DFT results

formula & case & method & remark & transition level above valence band of SnO (+1/0) [eV] & transition level above valence band of SnO (0/-1) [eV] \\
\hline
interstitial H near the interface of amorphous Al2O3 on SnO(001) & 0.0 Å into the SnO from interface 1, bonded to 1 O at charge +1, bonded to 1 Sn at charge -1 & r²SCAN+rVV10 & one site in one model; one charge is only metastable; includes a wider rearrangement of the stack; the H stays a proton, with its electrons on the stack's own atoms; the same calculation in HSE06 missed its lab check & 0.48 & -0.02 \\